Computed values

We ran r2SCAN+rVV10 on VPo2 (space group C2/m) and found that its maximum magnetic moment on an individual atom is 1.81 μ_B, its μ<sub>0M</sub> is 0.00 T, its modulus of the electron spin polarization P(E<sub>F</sub>) is 0.00 % and its energy of the lowest non-ferromagnetic order relative to the ferromagnetic state is -13 meV per magnetic atom.